Computed values

rev-vdW-DF2 predicts that the elementary step MoO(C₆H₆)* + * → MoO* + C₆H₆* on Mo(321) (remark: this method missed its lab check; no saddle was found on the path) has an Ea along the proposed path (from the adsorbed reactant) of 0.38 eV.

RPBE//rev-vdW-DF2 predicts that hydrogen transfer from adsorbed SiHN(C(CH₃)(NCH₃))(CH₃) to the Ru(10-11) surface leaving adsorbed SiN(C(CH₃)(NCH₃))(CH₃) (remark: no saddle, as the path falls straight to the products) has an Ea along the proposed path (from the adsorbed reactant) of 0.51 eV.

r2SCAN+rVV10//rev-vdW-DF2 predicts that the reaction SiH(CH3)2* → Si(CH3)2* + H* on Ir(111) (remark: the same calculation in rev-vdW-DF2 missed its lab check; no saddle was found on the path) has an Ea along the proposed path (from the adsorbed reactant) of 0.00 eV.